First-principles data

Crystal, Symmetry, Case, Theory, Remark, Result
Ag2Al, P4/nmm, "(101) surface, 11.1 Å film", r2SCAN, -, work function 4.21 eV
Zn₆SSe₅, "Pmm2, No. 25", "Fe-on-Zn substitution (site 3 of 4), 1 of 24 replaced", GW (G0W0 from r²SCAN), doubtful, theoretical widest band gap in the vicinity of the Fermi level 1.254 eV
Al₃As₂Sb, "Pmn2₁, No. 31", -, PET-OMAD-S+D3(BJ) (machine-learned potential), -, softest optical mode frequency at q = 0 (negative if unstable) 48.41 cm⁻¹
Ti₅Ge₂Si, "Fmmm, No. 69", "Bi-on-Si substitution, 1 of 4 replaced", HSE06, -, substitution energy 0.86 eV
WFeIr₆, "P4/mmm, No. 123", "neutral Ir vacancy (site 1 of 2), supercell size: 32 atoms, reference: pure elements", r2SCAN, -, defect formation energy 2.89 eV
LaPt2Zn2, P4/mmm, -, r2SCAN, -, length of lattice vector a 4.158 angstrom; lattice constant c 5.667 angstrom
MgZnS₂, "Pmc2₁, No. 26", "(0 1 0)-oriented surface, film thickness 13.5 Å", sX-LDA, -, VBM depth below vacuum 6.84 eV
AuAg₄Al, "Cmmm, No. 65", -, r2SCAN, -, mean atomic volume 16.9 Å3/atom